Simulation summary

Ga2Al2N3Sb [P3m1] was studied in PET-OMat-S (machine-learned potential), where its atomic volume equals 14.9 Å³ per atom. Within CHGNet 0.3.0 (machine-learned potential), MoNbAl4 [P2] (at 2.5 GPa) is found to have an atomic volume of 15.5 Å³ per atom.